PBEsol run on PtNiAu2 in P2/m finished: mean distance from the Ni site to its 12 nearest neighbours = 2.756 Å
PBEsol run on monoclinic Ni2AuAg in P2/m finished: mean distance from the Ni site to its 12 nearest neighbours = 2.690 Å
PBEsol run on monoclinic RhNiAl2 in C2/m finished: mean distance from the Ni site to its 12 nearest neighbours = 2.643 Å